When HgCd4Se5 in R3m is calculated with r²SCAN+D4, the calculated E_gap is 0.51 eV.
When Al2PAs in R3m is calculated with GFN1-xTB (tight binding), the single-crystal elastic constant C44 is 29.42 GPa, the ν (Hill average) is 0.290, the Vickers hardness (empirical model) is 5.070 GPa, the polycrystalline longitudinal elastic wave velocity v_l is 6.056 km/s, the transverse wave speed c_T in a polycrystalline solid is 3.294 km/s and the Debye temperature from elastic constants is 393.8 K.
When Al4NP2As in Cm (on the lattice of Ga4NP2As) is calculated with GW (G₀W₀@r²SCAN), the calculated E_gap is 1.34 eV.
We ran LDA on Zr3Te2 in I4/mmm and found that its near-Fermi-level density of states (DOS, window half-width ≈ 0.4 eV) is 0.716 states/eV per atom.
We ran MACE-MPA-0+D3(BJ) (machine-learned potential) on KRb3Zn2Se4 in Cm and found that its ΔH_f is -1.06 eV/atom.
When K4GaBr5 in I4 (+2% biaxial strain in the (001) plane) is calculated with r²SCAN, the ΔE vs. the undeformed cell is 3.270 meV atom⁻¹ and the average in-plane stress (tensile positive) is 0.706 GPa.
We ran WC on Ge2SiC in Pmm2 (+1.5% biaxial strain in the (001) plane) and found that its near-Fermi-level density of states (DOS, window half-width ≈ 0.2 eV) is 0.214 states/eV per atom and its mean carrier speed at the Fermi energy is 8.980 10⁵ m/s.
We ran HSE12 on YNiGe2 in R-3m (remark: without LO-TO splitting) and found that its highest Γ-point phonon frequency is 253 1/cm.
When La2Rh3Ge in R-3m (-4.5% biaxial strain in the (0001) plane, other dimensions held) is calculated with HSE, the lowest zone-center optical phonon frequency (negative if imaginary) is 88.57 1/cm.
When WMoPt2 in Pmmm is calculated with HISS (remark: without LO-TO splitting), the highest Γ-point phonon frequency is 224 1/cm.
We ran r²SCAN on HfZrSnTe6 in P3m1 and found that its near-Fermi-level density of states (DOS, window half-width ≈ 0.2 eV) is 0.209 states/eV per atom.
When CoTaO3 in R-3 is calculated with r²SCAN (remark: doubtful), the hole conductivity effective mass (directional harmonic mean) is 5.439 m0.